HSE06 predicts that CaPb3 (Pm-3m) (r2SCAN structure) (remark: the lattice has imaginary phonons at 295 K in one or more functionals) has a product ρλ of resistivity and mean free path (constant mean free path) of 22.6 ×10⁻¹⁶ Ω m².
r2SCAN with spin–orbit coupling gives tetragonal tin monophosphide (remark: not checked against measurements) a product ρλ of resistivity and mean free path (constant mean free path, along a) of 8.98 ×10⁻¹⁶ Ω m², a product ρλ of resistivity and mean free path (constant mean free path, along c) of 70.4 ×10⁻¹⁶ Ω m² and a product ρλ of resistivity and mean free path (constant mean free path, averaged over directions) of 12.7 ×10⁻¹⁶ Ω m².
GGA-PBEsol gives Nb4N5 (I4/m) (r2SCAN structure) a product ρλ of resistivity and mean free path (constant mean free path, along a) of 31.9 ×10⁻¹⁶ Ω m², a product ρλ of resistivity and mean free path (constant mean free path, along c) of 7.07 ×10⁻¹⁶ Ω m² and a product ρλ of resistivity and mean free path (constant mean free path, from the conductivity's mean over directions) of 14.7 ×10⁻¹⁶ Ω m².
LAK predicts that β1-Cu3Al (remark: not checked against measurements; the lattice has imaginary phonons at 295 K in one or more functionals) has a product ρλ of resistivity and mean free path (constant mean free path) of 7.19 ×10⁻¹⁶ Ω m².